Calculated properties

r2SCAN molecular dynamics gives the recoil ejection of Si(OH) from the surface of Si(100)-(2×1), with one OH and one H on each dimer, and every OH on the same side of the row (Si(OH) group with 3 Si–Si bonds to the solid and its Si at 2.04 Å below the outermost atom, launched as a whole with 8.674 eV along the outward normal, 1.18 nm² surface cell, T = 0 K, single trajectory) a gain in potential energy (at 101.46 fs) of 6.67 eV and a gain in potential energy (at 127.64 fs) of 7.02 eV.